With r²SCAN, we obtain for HfZr6In5 (P2/m) an orbital-resolved DOS at E_F for Hf 5d (eV⁻¹ per Hf atom) of 1.08, an orbital-resolved DOS at E_F for Zr 4d (eV⁻¹ per Zr atom) of 1.07, an orbital-resolved DOS at E_F for In 5s (eV⁻¹ per In atom) of 0.020 and an orbital-resolved DOS at E_F for In 5p (eV⁻¹ per In atom) of 0.30. Calculations on Ti3Pd2Al (Cmmm) with r²SCAN yield an orbital-resolved DOS at E_F for Ti 3d (eV⁻¹ per Ti atom) of 0.96, an orbital-resolved DOS at E_F for Pd 4d (eV⁻¹ per Pd atom) of 0.26 and an orbital-resolved DOS at E_F for Al 3p (eV⁻¹ per Al atom) of 0.29. With r²SCAN, we obtain for Ca2Ni6SiP (R-3m) an orbital-resolved DOS at E_F for Ca 3d (eV⁻¹ per Ca atom) of 0.20, an orbital-resolved DOS at E_F for Ni 3d (eV⁻¹ per Ni atom) of 0.46, an orbital-resolved DOS at E_F for Si 3p (eV⁻¹ per Si atom) of 0.37 and an orbital-resolved DOS at E_F for P 3p (eV⁻¹ per P atom) of 0.15. Calculations on La8PtGe5 (I-4) with r²SCAN yield an orbital-resolved DOS at E_F for La 5d (eV⁻¹ per La atom) of 0.36, an orbital-resolved DOS at E_F for La 4f (eV⁻¹ per La atom) of 0.028, an orbital-resolved DOS at E_F for Pt 5d (eV⁻¹ per Pt atom) of 0.034, an orbital-resolved DOS at E_F for Ge 4s (eV⁻¹ per Ge atom) of 0.005 and an orbital-resolved DOS at E_F for Ge 4p (eV⁻¹ per Ge atom) of 0.077. Calculations on Ca4PdAg3 (Pmm2) with r²SCAN yield an orbital-resolved DOS at E_F for Ca 3d (eV⁻¹ per Ca atom) of 0.39, an orbital-resolved DOS at E_F for Pd 4d (eV⁻¹ per Pd atom) of 0.096 and an orbital-resolved DOS at E_F for Ag 4d (eV⁻¹ per Ag atom) of 0.024. With r²SCAN, we obtain for La2Pd3Al9 (C2/c) an orbital-resolved DOS at E_F for La 5d (eV⁻¹ per La atom) of 1.00, an orbital-resolved DOS at E_F for La 4f (eV⁻¹ per La atom) of 0.083, an orbital-resolved DOS at E_F for Pd 4d (eV⁻¹ per Pd atom) of 0.25 and an orbital-resolved DOS at E_F for Al 3p (eV⁻¹ per Al atom) of 0.20. Calculations on La6GaGe2 (Immm) with r²SCAN yield an orbital-resolved DOS at E_F for La 5d (eV⁻¹ per La atom) of 0.74, an orbital-resolved DOS at E_F for La 4f (eV⁻¹ per La atom) of 0.068, an orbital-resolved DOS at E_F for Ga 4s (eV⁻¹ per Ga atom) of 0.022, an orbital-resolved DOS at E_F for Ga 4p (eV⁻¹ per Ga atom) of 0.22, an orbital-resolved DOS at E_F for Ge 4s (eV⁻¹ per Ge atom) of 0.006 and an orbital-resolved DOS at E_F for Ge 4p (eV⁻¹ per Ge atom) of 0.12. With r²SCAN, we obtain for BaCuF6 (R-3m) an orbital-resolved DOS at E_F for Ba 5d (eV⁻¹ per Ba atom) of 0.006, an orbital-resolved DOS at E_F for Cu 3d (eV⁻¹ per Cu atom) of 0.84 and an orbital-resolved DOS at E_F for F 2p (eV⁻¹ per F atom) of 0.33. With r²SCAN, we obtain for LaPd2GaGe (P4/nmm) an orbital-resolved DOS at E_F for La 5d (eV⁻¹ per La atom) of 0.96, an orbital-resolved DOS at E_F for La 4f (eV⁻¹ per La atom) of 0.096, an orbital-resolved DOS at E_F for Pd 4d (eV⁻¹ per Pd atom) of 0.33, an orbital-resolved DOS at E_F for Ga 4s (eV⁻¹ per Ga atom) of 0.033, an orbital-resolved DOS at E_F for Ga 4p (eV⁻¹ per Ga atom) of 0.61 and an orbital-resolved DOS at E_F for Ge 4s (eV⁻¹ per Ge atom) of 0.063. Calculations on LaRh5P3 (Cmcm) with r²SCAN yield an orbital-resolved DOS at E_F for La 5d (eV⁻¹ per La atom) of 0.38, an orbital-resolved DOS at E_F for La 4f (eV⁻¹ per La atom) of 0.090, an orbital-resolved DOS at E_F for Rh 4d (eV⁻¹ per Rh atom) of 0.52 and an orbital-resolved DOS at E_F for P 3p (eV⁻¹ per P atom) of 0.21. With r²SCAN, we obtain for CaZnGe (P-6m2) an orbital-resolved DOS at E_F for Ca 3d (eV⁻¹ per Ca atom) of 0.36, an orbital-resolved DOS at E_F for Zn 3d (eV⁻¹ per Zn atom) of 0.008, an orbital-resolved DOS at E_F for Ge 4s (eV⁻¹ per Ge atom) of 0.004 and an orbital-resolved DOS at E_F for Ge 4p (eV⁻¹ per Ge atom) of 0.18. With r²SCAN, we obtain for Ca2Ga2Ge (C2/m) an orbital-resolved DOS at E_F for Ca 3d (eV⁻¹ per Ca atom) of 0.25, an orbital-resolved DOS at E_F for Ga 4s (eV⁻¹ per Ga atom) of 0.042, an orbital-resolved DOS at E_F for Ga 4p (eV⁻¹ per Ga atom) of 0.22, an orbital-resolved DOS at E_F for Ge 4s (eV⁻¹ per Ge atom) of 0.040 and an orbital-resolved DOS at E_F for Ge 4p (eV⁻¹ per Ge atom) of 0.20. Calculations on Ti3VN4 (Cmmm) with r²SCAN yield an orbital-resolved DOS at E_F for Ti 3d (eV⁻¹ per Ti atom) of 0.52, an orbital-resolved DOS at E_F for V 3d (eV⁻¹ per V atom) of 0.55 and an orbital-resolved DOS at E_F for N 2p (eV⁻¹ per N atom) of 0.099. With r²SCAN, we obtain for Ta6Mo5Zn (Immm) an orbital-resolved DOS at E_F for Ta 5d (eV⁻¹ per Ta atom) of 0.55, an orbital-resolved DOS at E_F for Mo 4d (eV⁻¹ per Mo atom) of 0.57 and an orbital-resolved DOS at E_F for Zn 3d (eV⁻¹ per Zn atom) of 0.036. With r2SCAN+U, we obtain for Ce4NbO10 (R-3m) an orbital-resolved DOS at E_F for Ce 5d (eV⁻¹ per Ce atom) of 0.015, an orbital-resolved DOS at E_F for Ce 4f (eV⁻¹ per Ce atom) of 1.35, an orbital-resolved DOS at E_F for Nb 4d (eV⁻¹ per Nb atom) of 0.15 and an orbital-resolved DOS at E_F for O 2p (eV⁻¹ per O atom) of 0.014. With r²SCAN, we obtain for Sr8PdPtAu2 (P2/m) an orbital-resolved DOS at E_F for Sr 4d (eV⁻¹ per Sr atom) of 0.43, an orbital-resolved DOS at E_F for Pd 4d (eV⁻¹ per Pd atom) of 0.037, an orbital-resolved DOS at E_F for Pt 5d (eV⁻¹ per Pt atom) of 0.045 and an orbital-resolved DOS at E_F for Au 5d (eV⁻¹ per Au atom) of 0.017. Calculations on Fe2Ni6Rh (C2/m) with r²SCAN yield an orbital-resolved DOS at E_F for Fe 3d (eV⁻¹ per Fe atom) of 0.44, an orbital-resolved DOS at E_F for Ni 3d (eV⁻¹ per Ni atom) of 0.67 and an orbital-resolved DOS at E_F for Rh 4d (eV⁻¹ per Rh atom) of 0.57. With r²SCAN, we obtain for Sc4AuAl12 (Im-3m) an orbital-resolved DOS at E_F for Sc 3d (eV⁻¹ per Sc atom) of 0.65, an orbital-resolved DOS at E_F for Au 5d (eV⁻¹ per Au atom) of 0.072 and an orbital-resolved DOS at E_F for Al 3p (eV⁻¹ per Al atom) of 0.17. Calculations on ScRh3Al2 (P-3m1) with r²SCAN yield an orbital-resolved DOS at E_F for Sc 3d (eV⁻¹ per Sc atom) of 0.17, an orbital-resolved DOS at E_F for Rh 4d (eV⁻¹ per Rh atom) of 0.16 and an orbital-resolved DOS at E_F for Al 3p (eV⁻¹ per Al atom) of 0.13. Calculations on La2Ni3Ir (R-3m) with r²SCAN yield an orbital-resolved DOS at E_F for La 5d (eV⁻¹ per La atom) of 0.48, an orbital-resolved DOS at E_F for La 4f (eV⁻¹ per La atom) of 0.065, an orbital-resolved DOS at E_F for Ni 3d (eV⁻¹ per Ni atom) of 0.58 and an orbital-resolved DOS at E_F for Ir 5d (eV⁻¹ per Ir atom) of 0.48. With r2SCAN+rVV10, we obtain for 1T-molybdenum disulphide (P-3m1) an orbital-resolved DOS at E_F for Mo 4d (eV⁻¹ per Mo atom) of 0.56 and an orbital-resolved DOS at E_F for S 3p (eV⁻¹ per S atom) of 0.25. Calculations on SmAuAs2 (Pnma) with r²SCAN yield an orbital-resolved DOS at E_F for Sm 5d (eV⁻¹ per Sm atom) of 0.083, an orbital-resolved DOS at E_F for Au 5d (eV⁻¹ per Au atom) of 0.034, an orbital-resolved DOS at E_F for As 4s (eV⁻¹ per As atom) of 0.013 and an orbital-resolved DOS at E_F for As 4p (eV⁻¹ per As atom) of 0.13. Calculations on Ti4ZnSnC2 (P-6m2) with r²SCAN yield an orbital-resolved DOS at E_F for Ti 3d (eV⁻¹ per Ti atom) of 0.53, an orbital-resolved DOS at E_F for Zn 3d (eV⁻¹ per Zn atom) of 0.010, an orbital-resolved DOS at E_F for Sn 5s (eV⁻¹ per Sn atom) of 0.011, an orbital-resolved DOS at E_F for Sn 5p (eV⁻¹ per Sn atom) of 0.080 and an orbital-resolved DOS at E_F for C 2p (eV⁻¹ per C atom) of 0.035. Calculations on Ta4W3Al (Pmmm) with r²SCAN yield an orbital-resolved DOS at E_F for Ta 5d (eV⁻¹ per Ta atom) of 0.41, an orbital-resolved DOS at E_F for W 5d (eV⁻¹ per W atom) of 0.47 and an orbital-resolved DOS at E_F for Al 3p (eV⁻¹ per Al atom) of 0.24. Calculations on LaYPd4Sn2 (R-3m) with r²SCAN yield an orbital-resolved DOS at E_F for La 5d (eV⁻¹ per La atom) of 0.80, an orbital-resolved DOS at E_F for La 4f (eV⁻¹ per La atom) of 0.066, an orbital-resolved DOS at E_F for Y 4d (eV⁻¹ per Y atom) of 0.53, an orbital-resolved DOS at E_F for Pd 4d (eV⁻¹ per Pd atom) of 0.28, an orbital-resolved DOS at E_F for Sn 5s (eV⁻¹ per Sn atom) of 0.025 and an orbital-resolved DOS at E_F for Sn 5p (eV⁻¹ per Sn atom) of 0.66. With r²SCAN, we obtain for Ni2RhGa3 (P4/mmm) an orbital-resolved DOS at E_F for Ni 3d (eV⁻¹ per Ni atom) of 0.46, an orbital-resolved DOS at E_F for Rh 4d (eV⁻¹ per Rh atom) of 0.30, an orbital-resolved DOS at E_F for Ga 4s (eV⁻¹ per Ga atom) of 0.035 and an orbital-resolved DOS at E_F for Ga 4p (eV⁻¹ per Ga atom) of 0.19. Calculations on MoNi2Pt9 (P4/mmm) with r²SCAN yield an orbital-resolved DOS at E_F for Mo 4d (eV⁻¹ per Mo atom) of 1.38, an orbital-resolved DOS at E_F for Ni 3d (eV⁻¹ per Ni atom) of 1.09 and an orbital-resolved DOS at E_F for Pt 5d (eV⁻¹ per Pt atom) of 0.78. Calculations on Zr4GaC2As (P-6m2) with r²SCAN yield an orbital-resolved DOS at E_F for Zr 4d (eV⁻¹ per Zr atom) of 0.63, an orbital-resolved DOS at E_F for Ga 4s (eV⁻¹ per Ga atom) of 0.020, an orbital-resolved DOS at E_F for Ga 4p (eV⁻¹ per Ga atom) of 0.22, an orbital-resolved DOS at E_F for C 2p (eV⁻¹ per C atom) of 0.074, an orbital-resolved DOS at E_F for As 4s (eV⁻¹ per As atom) of 0.008 and an orbital-resolved DOS at E_F for As 4p (eV⁻¹ per As atom) of 0.35. With r²SCAN, we obtain for TiNb14Al (P4/mmm) an orbital-resolved DOS at E_F for Ti 3d (eV⁻¹ per Ti atom) of 1.60, an orbital-resolved DOS at E_F for Nb 4d (eV⁻¹ per Nb atom) of 1.14 and an orbital-resolved DOS at E_F for Al 3p (eV⁻¹ per Al atom) of 0.36. With r²SCAN, we obtain for La2Ru2Ge2C (C2/m) an orbital-resolved DOS at E_F for La 5d (eV⁻¹ per La atom) of 0.66, an orbital-resolved DOS at E_F for La 4f (eV⁻¹ per La atom) of 0.079, an orbital-resolved DOS at E_F for Ru 4d (eV⁻¹ per Ru atom) of 0.61, an orbital-resolved DOS at E_F for Ge 4s (eV⁻¹ per Ge atom) of 0.028, an orbital-resolved DOS at E_F for Ge 4p (eV⁻¹ per Ge atom) of 0.27 and an orbital-resolved DOS at E_F for C 2p (eV⁻¹ per C atom) of 0.17. Calculations on ScMn6Ge6 (Immm) with r²SCAN yield an orbital-resolved DOS at E_F for Sc 3d (eV⁻¹ per Sc atom) of 0.54, an orbital-resolved DOS at E_F for Mn 3d (eV⁻¹ per Mn atom) of 0.55, an orbital-resolved DOS at E_F for Ge 4s (eV⁻¹ per Ge atom) of 0.026 and an orbital-resolved DOS at E_F for Ge 4p (eV⁻¹ per Ge atom) of 0.15. Calculations on Y2SbO2 (I4/mmm) with r²SCAN yield an orbital-resolved DOS at E_F for Y 4d (eV⁻¹ per Y atom) of 0.051, an orbital-resolved DOS at E_F for Sb 5s (eV⁻¹ per Sb atom) of 0.018, an orbital-resolved DOS at E_F for Sb 5p (eV⁻¹ per Sb atom) of 0.47 and an orbital-resolved DOS at E_F for O 2p (eV⁻¹ per O atom) of 0.011.